Within optB88-vdW on rev-vdW-DF2 geometries, an ordered monolayer of the carboxylic acid C9H18O2 (R-COOH → RCOO* + H*, R = octyl, H* on a surface anion) on bare w-ZnO(10-10) (4.47 × 10¹⁴ molecules/cm², 3 per cell) (remark: this kind of calculation missed its lab check; such changes were mostly too negative) is found to have a change in work function on coating (the step in the vacuum level, with no band bending) of -0.67 eV.
Within BEEF-vdW on rev-vdW-DF2 geometries, an ordered monolayer of the phosphonic acid C11H23O3P (R-PO(OH)2 → RPO3H* + ½ H2, R = undec-10-enyl) on clean Rh(111) single-crystal surface (4.6 × 10¹⁴ molecules/cm², 2 per cell) (remark: this kind of calculation missed its lab check; such changes were mostly too negative) is found to have a change in work function on coating of -1.31 eV.
An ordered monolayer of the phosphonic acid C4H11O3P (R-PO(OH)2 → RPO3* + H2, R = butyl) on clean RuAl(110) (3.99 × 10¹⁴ molecules/cm², 1 per cell) was studied in optB88-vdW on rev-vdW-DF2 geometries (remark: this kind of calculation missed its lab check; r2SCAN+rVV10's magnetism here may be an artefact; such changes were mostly too negative; noisy by about 0.05 eV), where its change in work function on coating equals -1.31 eV.
Within optB88-vdW on rev-vdW-DF2 geometries, an ordered monolayer of the amine C8H19N (R-NH2 → RNH2*, R = octyl) on clean Pd(111) single-crystal surface (4.36 × 10¹⁴ molecules/cm², 2 per cell) (remark: this kind of calculation missed its lab check; r2SCAN+rVV10's magnetism here may be an artefact; such changes were mostly too negative; noisy by about 0.05 eV) is found to have a change in work function on coating of -2.91 eV.
Within r²SCAN+rVV10 on rev-vdW-DF2 geometries, an ordered monolayer of the sulfonic acid C12H26O3S (R-SO3H → RSO3* + H*, R = dodecyl, H* on a surface anion) on bare tetragonal SrTiO3(001), SrO-ended (2.2 × 10¹⁴ molecules/cm², 2 per cell) (remark: this kind of calculation missed its lab check; such changes were mostly too negative) is found to have a change in work function on coating (the step in the vacuum level, with no band bending) of 1.01 eV.
Within BEEF-vdW on rev-vdW-DF2 geometries, an ordered monolayer of C6H6O (R-OH → RO* + ½ H2, R = phenyl) on clean Ir(111) single-crystal surface (4.49 × 10¹⁴ molecules/cm², 2 per cell) (remark: this kind of calculation missed its lab check; such changes were mostly too negative) is found to have a change in work function on coating of -1.21 eV.
Within BEEF-vdW on rev-vdW-DF2 geometries, an ordered monolayer of the phosphonic acid C8H19O3P (R-PO(OH)2 → RPO3H* + ½ H2, R = octyl) on clean Re(0001) single-crystal surface (5.08 × 10¹⁴ molecules/cm², 1 per cell) (remark: this kind of calculation missed its lab check; such changes were mostly too negative) is found to have a change in work function on coating of -2.59 eV.
An ordered monolayer of the carboxylic acid C5H10O2 (R-COOH → RCOO* + ½ H2, R = butyl) on clean Ti(0001) single-crystal surface (3.85 × 10¹⁴ molecules/cm², 2 per cell) was studied in BEEF-vdW on rev-vdW-DF2 geometries (remark: this kind of calculation missed its lab check; r2SCAN+rVV10's magnetism here may be an artefact; such changes were mostly too negative; a carboxylate has bent over, and binds through its carbon too; without spin, though the layer may be magnetic), where its change in work function on coating equals -1.38 eV.
An ordered monolayer of the phosphonic acid C18H39O3P (R-PO(OH)2 → RPO3H* + H*, R = octadecyl, H* on a surface anion) on pristine α-Al2O3(1-102) (4.11 × 10¹⁴ molecules/cm², 1 per cell) was studied in optB88-vdW on rev-vdW-DF2 geometries (remark: this kind of calculation missed its lab check; such changes were mostly too negative), where its change in work function on coating (the step in the vacuum level, with no band bending) equals -1.15 eV.
An ordered monolayer of the sulfonic acid C6H6O3S (R-SO3H → RSO3* + ½ H2, R = phenyl) on clean TiN(100) (3.2 × 10¹⁴ molecules/cm², 2 per cell) was studied in BEEF-vdW on rev-vdW-DF2 geometries (remark: this kind of calculation missed its lab check; such changes were mostly too negative), where its change in work function on coating equals 0.63 eV.
Within r²SCAN+rVV10 on rev-vdW-DF2 geometries, an ordered monolayer of the phosphonic acid C6H7O3P (R-PO(OH)2 → RPO3H* + H*, R = phenyl, H* on a surface anion) on (001) face of bare monoclinic ZrO2 (3.73 × 10¹⁴ molecules/cm², 1 per cell) (remark: this kind of calculation missed its lab check; such changes were mostly too negative; the surface may rebuild to a lower form; includes a rearrangement of the surface) is found to have a change in work function on coating (the step in the vacuum level, with no band bending) of -1.46 eV.
Within BEEF-vdW on rev-vdW-DF2 geometries, an ordered monolayer of the thiol C6H6S (R-SH → RS* + ½ H2, R = phenyl) on clean Ru(0001) single-crystal surface (3.97 × 10¹⁴ molecules/cm², 2 per cell) (remark: this kind of calculation missed its lab check; such changes were mostly too negative; a ring has leant over, and binds through its carbons) is found to have a change in work function on coating of -1.68 eV.